CH3CH2CH2(ads) → CH3CHCH2(ads) + H(ads) on CoSi2(110) with mixed Co/Si termination
functional: harmonic transition-state theory on r2SCAN+rVV10//rev-vdW-DF2
remark: the same calculation in rev-vdW-DF2 missed its lab check on barriers
decadic logarithm of the forward rate coefficient in s⁻¹ at 200 °C: 7.9
decadic logarithm of the forward rate coefficient in s⁻¹ at 300 °C: 8.8
decadic logarithm of the forward rate coefficient in s⁻¹ at 400 °C: 9.5
log10 of the site-normalized backward rate constant in s⁻¹ at unit coverages, 300 °C: 6.7

the reaction SiCl4* → SiCl3* + Cl* on Ni-terminated δ-Ni2Si(100) (axes b < a < c) precovered with 5.7 CO per nm², 1.05 nm² cell
functional: harmonic transition-state theory on optB88-vdW//rev-vdW-DF2
remark: the same calculation in rev-vdW-DF2 missed its lab check on clean surfaces' barriers; the layer rearranges into a higher form than its reference, and a lower one may exist; may be too fast, as any rise to the separated fragments isn't counted
decadic logarithm of the forward rate coefficient in s⁻¹ at 200 °C: 4.6
decadic logarithm of the forward rate coefficient in s⁻¹ at 300 °C: 5.8
decadic logarithm of the forward rate coefficient in s⁻¹ at 400 °C: 6.7

Pd₁/h-BN monolayer (single adatom)
functional: r2SCAN+rVV10
nearest-neighbour distance to B at the saddle point for the most facile hop: 2.18 Å
height above the topmost atom of the clean surface at the saddle point of the lowest-barrier hop: 2.18 Å
atoms-in-molecules (AIM) charge at the saddle point of the minimum-barrier hop: 0.06 e
magnitude of the adatom's Hirshfeld spin moment at the transition state of the lowest-barrier hop: 0.00 μ_B

hydroxylated monoclinic HfO2 (001) facet with 7.6 μ-OH groups per nm², Cl atom (in AlCl2; bonded to Al, and to Hf of the surface; accepting an H bond from O) of the adsorbed product of the step O-H* + AlCl3 → O-AlCl2* + HCl, coverage 0.95 per nm²
functional: r2SCAN on r2SCAN+rVV10 geometries
remark: the product may have lower forms
Q_Bader of Cl (ground state): -0.77 e
Cl Bader charge (core-hole state, incl. hole charge): -0.01 e
adsorbate Bader electron gain in the core-hole state (overstates charge transfer): 0.20

a-In-Zn-O (cation ratio In:Zn = 2:1), O atom (neighbours Zn at 2.07 Å (which has 4 O), Zn at 2.07 Å (4 O), In at 2.10 Å (5 O), In at 2.11 Å (6 O)), defect-free, quenched sample 2, 1 eV broadening, energy scale calibrated to ZnO's measured peak
functional: LAK with a full core hole on r2SCAN geometries
remark: such values missed their lab check; a learned potential made the glass
O K-edge XANES peak energy (peak 5 of 5): 544.4 eV

In-Ga-Zn oxide (amorphous, 1:4:1 metal atomic ratio), Ga atom (neighbours O at 1.83, 1.90, 1.94, 1.99 and 2.05 Å; nearest metal Ga at 2.89 Å; 2.41 Å from the defect) at interstitial H (charge +1; as a hydroxyl; nearest metals Ga at 2.4 Å, Ga at 2.4 Å, Ga at 2.8 Å, Zn at 3.0 Å and Ga at 3.1 Å)
functional: LAK ΔSCF on r2SCAN geometries
remark: not checked against measurements; a learned potential made the glass; without the cell's charged background, about 0.2 eV higher per unit of positive charge
Ga 2p core-level shift (CLS) from the mean Ga binding energy in the pristine film: 0.21 eV

solid Mn(C5H4tBu)2, molecular crystal, space group P21/c, 2 formula units per primitive cell
functional: PBE0-D4//rev-vdW-DF2
remark: the same calculation in rev-vdW-DF2 missed its lab check on differences between like compounds; melting and decomposition are ignored; this method overstates metal-organics' vapor pressures, on average over tenfold
base-10 logarithm of the vapor pressure in Pa at 25 °C: 1.8
base-10 logarithm of the vapor pressure in Pa at 50 °C: 3.0
base-10 logarithm of the vapor pressure in Pa at 100 °C: 4.8
base-10 logarithm of the vapor pressure in Pa at 150 °C: 6.3
solid–vapour equilibrium temperature at 1 Torr: 305 K

pristine MgO(100), C atom (bonded to 3 H and N; one of 4 alike) of intact adsorbed W(NtBu)2(NMe2)2, coverage 0.57 per nm²
functional: PBEsol ΔSCF on r2SCAN+rVV10 geometries
remark: its lab check passed, but had no case like this
E_B(C 1s) (adsorbate-free surface E_vac = 0, calibrated to one experimental line): 289.75 eV